crystal; symmetry; case; measured; method; remark; result
B-Nb2O5; -; Ge incorporated on the Nb sublattice (Ge_Nb), 1 of 8 replaced; -; TPSSh; -; "calculated HOMO-LUMO energy gap ΔEHL 1.671 eV; total magnetization of the cell 1 μB; maximum atom-resolved spin moment 0.686 μB"
La4SbSeS2; Pmmm; -; -; r²SCAN; -; volume per atom 28.8 Å3/atom
monoclinic CaGeP2O8; C2/c, no. 15; neutral P interstitial (P_i), 48-atom host supercell; -; SOGGA11; -; "total magnetization of the cell 1 μB; maximum atom-resolved spin moment 0.384 μB"
Ca2Zn2CuAl; Cmcm; -; -; GGA-PBEsol; doubtful; mixing energy relative to Ca2Zn3Al and Ca2Cu3Al in the P63/mmc structure 1.771 meV/atom
orthorhombic ordered W0.75Mo0.25Ge0.25Si1.75; Imm2, no. 44; Nb incorporated on the W sublattice (Nb_W) (next to 1 Ge and 9 Si), 1 of 9 replaced; -; optB88-vdW; -; near-Fermi-level density of states (DOS, window half-width ≈ 0.4 eV) 0.190 states/eV per atom
rhombohedral GaZnPdSr; R3m, no. 160; -; -; r²SCAN+SOC; -; near-Fermi-level density of states (DOS, window half-width ≈ 0.4 eV) 0.428 states/eV per atom
B2 RuTi; -; (110) face, t_film = 6.5 Å; -; r²SCAN; -; near-Fermi-level density of states (DOS, window half-width ≈ 0.2 eV) 0.657 states/eV per atom
cubic Zn2CuRu; Fm-3m, no. 225; -; -; rev-vdW-DF2; -; "near-Fermi-level density of states (DOS, window half-width ≈ 0.2 eV) 0.299 states/eV per atom; Fermi-surface average of vF 6.253 10⁵ m/s"
hexagonal Pd3Ca2Sb; P6_3/mmc, no. 194; -; -; GGA-PBEsol; -; near-Fermi-level density of states (DOS, window half-width ≈ 0.4 eV) 0.479 states/eV per atom
Ir8Pd; I4/mmm; (100) surface, 8.1 Å film; -; r²SCAN; -; near-Fermi-level density of states (DOS, window half-width ≈ 0.2 eV) 1.175 states/eV per atom
orthorhombic FeNbTi2; Cmmm, no. 65; -; -; GGA-PBEsol; -; "near-Fermi-level density of states (DOS, window half-width ≈ 0.4 eV) 0.877 states/eV per atom; GH 51.50 GPa; Young's modulus E in the Hill approximation 140.3 GPa; Poisson's ratio (Hill) 0.362; speed of sound (longitudinal, polycrystalline) 5.875 km/s; S-wave velocity of the polycrystalline material 2.732 km/s"
monoclinic Pt4PdMn; C2/m, no. 12; -; -; PET-OMat-S (machine-learned potential); not the ground state; "GH 55.63 GPa; Young's modulus E in the Hill approximation 148.1 GPa; maximum phonon frequency at Γ (simulation cell) 200.9 cm^-1; mixing energy relative to MnPt5 and MnPd5 in the C2/m structure -0.446 meV/atom; Poisson's ratio (Hill) 0.331; speed of sound (longitudinal, polycrystalline) 3.588 km/s"
orthorhombic TiZr4C4N; Imm2, no. 44; -; -; r²SCAN; -; ΔEf -1.25 eV per atom
CuSrBaGe; -; slab cut parallel to the (11-20) plane, film thickness ~9 Å, plane indexed on the ordered lattice, La replacing the outermost Ba atoms; -; SOGGA; -; magnetic moment 0.07 μ_B/atom
tetragonal ZnRh3Hf4; I4/mmm, no. 139; (100) face, t_film = 9.2 Å; -; r²SCAN+SOC; -; near-Fermi-level density of states (DOS, window half-width ≈ 0.2 eV) 0.587 states/eV per atom
monoclinic SnAg4Pd; C2/m, no. 12; (010) face, t_film = 8.5 Å; -; GGA-PBEsol; -; work function 4.58 eV
hexagonal Mo2HfN3; P6_322, no. 182; neutral Hf-on-Mo antisite defect (Hf_Mo) (site 2 of 2), 36-atom supercell, referenced to the pure elements; -; r²SCAN+D3(BJ); -; E_f -2.00 eV
BaRuZnP; -; (100) film, about 8 Å thick (on the ordered crystal's own axes); -; r²SCAN; -; work function 2.76 eV
trigonal ordered In0.75Ga0.25P0.25As0.75; P3m1, no. 156; Te incorporated on the As sublattice (Te_As) (next to 3 Ga and 1 In), 1 of 12 replaced; -; MS0; doubtful: it includes the strain energy of another functional's geometry; substitution energy 0.52 eV
Cd4HgSe5; I-4m2; (100) surface, 8.6 Å film; -; HSE; -; calculated E_gap 1.91 eV
tetragonal Cu3RuY4; P4/mmm, no. 123; (110) face, t_film = 9.6 Å; -; BEEF-vdW; doubtful: it includes the strain energy of another functional's geometry; surface energy σ 1.21 J m⁻²
monoclinic YKSiSe3S; P2_1, no. 4; -; -; GGA-PBEsol; -; electron band mass 1.01 m_e
Co3ZnC; R-3m; In substituting for Zn, 1 in 7; -; GGA-PBEsol; -; "near-Fermi-level density of states (DOS, window half-width ≈ 0.4 eV) 0.960 states/eV per atom; spin polarization near the Fermi level -23.99 %; total magnetization of the cell 6.177 μB; maximum atom-resolved spin moment 0.347 μB"
Pt4B; R-3m; (0001) surface, 15.8 Å film; -; GGA-PBEsol; -; work function 5.57 eV
monoclinic ordered AlP0.625As0.375; Cm, no. 8; -; -; HSE; -; "calculated widest DOS gap near the Fermi level EF 2.436 eV; calculated HOMO-LUMO energy gap ΔEHL 2.436 eV"
rhombohedral Pt3Te8; R-3, no. 148; (0001) face, t_film = 3.6 Å; -; r²SCAN+SOC; -; electron affinity (EA) 4.01 eV
tetragonal NbRb2O3F; I4mm, no. 107; (100) face, t_film = 6.0 Å; -; HSE; -; electron affinity (EA) 2.31 eV
rhombohedral FeBiO3; R-3c, no. 167; -; FeBiO3 (perovskite): saturation moment per atom 0.01 μB (in a saturating field, 5 K, weak ferromagnetism of canted antiferromagnet, epitaxial film, SQUID magnetometry); WC; -; magnetic moment 0.79 μ_B/atom
orthorhombic Zn4NiPtLa2; Amm2, no. 38; -; -; DFT-LDA; -; near-Fermi-level density of states (DOS, window half-width ≈ 0.4 eV) 0.479 states/eV per atom
tetragonal Ru2ZrSi2; I4/mmm, no. 139; (100) face, t_film = 6.1 Å; -; r²SCAN; -; near-Fermi-level density of states (DOS, window half-width ≈ 0.2 eV) 0.609 states/eV per atom
orthorhombic TiSi; Cmcm, no. 63; (010) face, t_film = 18.6 Å; bulk TiSi (Pnma): band gap 0 eV (metallic, no gap); HSE12s; -; calculated E_gap 0.00 eV
tetragonal Sn2Mg6Ba; P4/mmm, no. 123; Ag incorporated on the Mg sublattice (Ag_Mg) (14-fold site), 1 of 24 replaced; -; MS1; doubtful: it includes the strain energy of another functional's geometry; substitution energy -0.41 eV